Calculated properties

[r²SCAN-D4//ωB97X-D3(BJ)] F⁻ production by DEA to gas-phase InF3 with InF2 as the neutral fragment (remark: not checked against measurements): thermochemical threshold energy at 0 K = 0.99 eV
[PBEsol] Si-doped tetragonal ZrO2 (P42/nmc) with 6.25% of the cation sites substituted, in-plane lattice fixed to the polar phase's (111) plane at 0% biaxial strain, most stable orientation of this phase, one Zr30Si2O64 special quasirandom structure (remark: the same calculation in r2SCAN+rVV10 missed its lab check): energy relative to the polar Pca21 film = -27.2 meV per formula unit
[optB88-vdW//r²SCAN+rVV10] amorphous SiO2 with 4.1×10¹⁴ OH/cm², reaction O-H* + MoCl5 → O-MoCl4* + HCl at a full inhibitor layer of 2,2,6,6-tetramethyl-3,5-heptanedione (enol) (bound by Hthd + OH* → C11H19O2* + H2O; 1.4 per nm²), less one molecule per cell,, 1.45 nm² supercell (remark: not checked against measurements; one patch of a glass that a learned potential made; the slab has a lower form): reaction energy (from the separated reactants to the separated products) = -0.33 eV
[PBEsol ΔSCF on r²SCAN+rVV10 geometries] Si(100)-(2×1) with the dangling bond of every dimer atom saturated by one Cl, O atom (in Cl2MoO2; bonded to Mo) of reacted MoO2Cl2 (turned into Cl3MoO2 (with Cl from the slab, on Si)), at a coverage of 0.85/nm² (remark: its lab check passed, but had no case like this; other products may be lower; less sure, as electrons probably drifted into a level that the hole pulls down): core-level O 1s binding energy (from the vacuum level of the adsorbate-free surface, calibrated to one measured line) = 536.74 eV
[rev-vdW-DF2] anti-aligned bilayer HfSe2 under interlayer sliding (initial stacking AbC AcB, final stacking AbC BaC), compressive normal stress of 2 GPa across the layers, letters run bottom to top, capital letters denote anions (remark: the same calculation in r2SCAN+rVV10 missed its lab check; sensitive to the choice of valence shells): width of a shear domain wall (Frenkel-Kontorova model) = 3.20 nm
[rev-vdW-DF2] Br loss from adsorbed MoOBr2 to give MoOBr* and Br* on β-Mo2N(001) with Mo/N termination (remark: this method missed its lab check): activation barrier from the adsorbed reactant = 0.34 eV
[PBEsol ΔSCF on r²SCAN+rVV10 geometries] amorphous InGaZnO4 with 6.9 OH per nm², surface O atom (bonded to H, and to Zr of the adsorbate; accepting an H bond from O, donating an H bond to O; 1.5 Å below the adsorbate-free surface's top heavy atom) beside the adsorbed product of the step O-Zr(NEtMe)3* + H2O → O-Zr(NEtMe)2(OH)* + HNEtMe (earlier: Zr(NEtMe)4 binds at O-H and loses NEtMe as HNEtMe), coverage 0.86 per nm² (remark: its lab check passed, but had no case like this; one small patch, and a learned potential made the glass; the surface is metastable, as it has a lower form; the product may have lower forms): core-level O 1s binding energy (from the vacuum level of the adsorbate-free surface, calibrated to one measured line) = 535.49 eV, core-level O 1s binding-energy shift (relative to the substrate's own line) = 0.85 eV
[r²SCAN+rVV10] pristine InP(110) after adsorption of 8.2 HF/nm², removal of one surface atom as In(g), 1.47 nm² surface cell (remark: not checked against measurements; a rebuilt layer, which a real surface needn't reach; an upper bound): removal energy (at the easiest site found, with any ligands taken from the surface) = 4.93 eV
[rev-vdW-DF2 with spin-orbit coupling] two-layer vdW heterostructure stacked AbA BcB with MoSe2 beneath MoSSe (Se-Mo-S from the bottom), registry given bottom first, anions in caps, strained to a shared lattice constant a (remark: not checked against measurements): valence band maximum relative to the vacuum above (at Γ) = -6.054 eV, share of the valence band maximum on layer 1 from the bottom = 23 %, share of the valence band maximum on layer 2 from the bottom = 77 %, conduction band minimum relative to the vacuum above (at 0.55 of the way from Γ to K) = -4.906 eV, share of the conduction band minimum on layer 1 from the bottom = 71 %, share of the conduction band minimum on layer 2 from the bottom = 29 %
[HISS] Si dangling bond (backed by two Si and one O) with B in place of the Si near the interface of HfO2 on Si(001), top interface HfO2/Si(001), no. 1, 0.5 Å on the Si side (remark: one site in one model; shallow levels aren't counted): stable charge across the gap of Si = 0.00 e
[r²SCAN-D4//PBE0-D3(BJ)] the gas-phase reaction GeMe(NH2)3 → Ge(NH2)3 + Me: bond dissociation enthalpy at 298 K = 291.6 kJ/mol
[r²SCAN+rVV10] amorphous HfO2 with 6.7×10¹⁴ OH/cm², full inhibitor layer of methanethiol (bound by MeSH + OH* → CH3S* + H2O), surface cell area 1.19 nm², 3.3 molecules nm⁻² (remark: one patch of a glass that a learned potential made): highest occupied level of the slab (relative to vacuum) = -5.76 eV, lowest unoccupied level of the slab (relative to vacuum) = -1.86 eV